Computed values

* indium gallium phosphide (InGa₄P₅) (R3m, #160): SCAN (remark: doubtful: the result may have an error that comes from the set-up or the analysis) mean electron mass 0.15 m_e
* GeSiO₄ (Cmmm, #65), uniaxially strained by -1.2% along [001]: rSCAN calculated band gap 4.01 eV
* Sn2SSe2Te (P3m1), at 8 GPa: PBE+D3(BJ) (remark: doubtful: the k-mesh, or the interpolation on it, may be too coarse) lattice constant a 3.603 Å, lattice constant c 11.82 Å, density 6.935 g/cm³, mean distance to the nearest neighbour 2.723 Å, shortest distance from S to its first shell of neighbours 2.587 Å, longest distance from S to its first shell of neighbours 2.587 Å
* LaNiGa₂ intermetallic (Cmmm, #65): DFT-LDA longest distance from Ni to its first shell of neighbours 2.474 Å
* SnSiO₄ (C222₁, #20), +2% biaxial strain in (001), no Poisson relaxation: HSE06@PBE calculated band gap 4.88 eV
* W₃Mo₅ intermetallic (C2, #5): PET-OMAD-S (machine-learned potential) lowest optical phonon at the zone centre (negative if imaginary) 103.8 cm⁻¹
* CrCoO3 (R3c): PET-OMat-S (machine-learned potential) (remark: not the ground state) volume 9.4 Å³/atom
* NiAl₇ intermetallic (I4/mmm, #139), (001)-plane biaxial strain: +3.6%: DFT (PBEsol) lowest optical phonon at the zone centre (negative if imaginary) 36.13 cm⁻¹
* manganese gallium aluminum boride (Mn₄GaAlB₄) (Cmmm, #65), (010)-plane biaxial strain: +2%: DFT (PBEsol) longest distance from Mn to its first shell of neighbours 2.164 Å, strain normal to the (010) plane -1.954 %
* BaSrZr2O6 (P4/mmm), +1.2% biaxial strain in the (001) plane: PBE0@PBE calculated band gap 5.72 eV
* WCu₂Al intermetallic (Fm3̄m, #225): DFT (PBEsol) (remark: doubtful) density of states within about 0.2 eV of the Fermi level 1.008 states/eV per atom, largest spin moment on one atom 0.406 μB
* Si₂N₂O (Cmc2₁, #36), ε = +2% along [100], all other strain components zero: HSE06 hybrid DFT calculated smallest direct gap 6.209 eV
* In₄P₃As (R3̄m, #166): GFN1-xTB (tight binding) volume 19.8 Å³/atom
* tungsten titanium vanadium oxide (WTi₂VO₈) (C2/m, #12), (010)-plane biaxial strain: +1%: DFT (PBE) net moment 0.23 μB/atom
* PdCuAuSn intermetallic (F4̄3m, #216), P = 5 GPa: DFT (PBEsol) volume 15.6 Å³/atom
* PdNi3Ge4 (Pm): PET-OMat-S (machine-learned potential) bulk modulus 129 GPa